Calculated properties

| Compound | System | Method | Remark | Eq − ½(E_(q−1) + E_(q+1)) (> 0: charge state q never stable) [eV] |
|---|---|---|---|---|
| a-GaZnO (Ga:Zn = 1:1) | O vacancy (charge +1; the missing O was bonded to 1 Ga and 2 Zn; nearest metals Ga at 1.8 Å, Zn at 2.1 Å, Zn at 2.2 Å, Ga at 2.9 Å and Ga at 3.3 Å) | HSE06 hybrid DFT | not checked against measurements; a learned potential made the glass | 1.04 |